Computed values

Formula	Symmetry	Method	Formation enthalpy [eV atom⁻¹]
ordered Mg1.5Zn0.5Au	P-3m1	r²SCAN	-0.46
Y4Ge5Si2	P2/m	r²SCAN	-0.72
Ba8BiRh7F40	P-1	r²SCAN	-2.88
CdAg2SiS4	I-42m	r²SCAN	-0.56
Ca5Nb4O15	P-3c1	r²SCAN	-3.21
Sn6PtBa2	P-3m1	r²SCAN+rVV10	-0.62
BeCu2SiTe4	I-4	r²SCAN+rVV10	-0.19
Pb2MgO5	Cmcm	r²SCAN	-1.43
Al2Co	Fd-3m	revTPSS	-0.43
SiAs4Se8	F-43m	r²SCAN+rVV10	-0.17
Y2Se3	Fddd	r²SCAN	-2.20
ThLa4N5	I4/m	r²SCAN	-1.62